Computed values

- 39R-CSi (R3m, #160): GFN1-xTB (tight binding) calculated smallest direct gap 2.915 eV [experiment: CSi (3C, F-43m): smallest direct gap 5.8 eV (X5v-X1c critical point transition, assigned with band calculation, reflectivity)]
- Cr2LaO6Y (R3, #146), at p = 5 GPa: RPBE largest spin moment on one atom 2.614 μB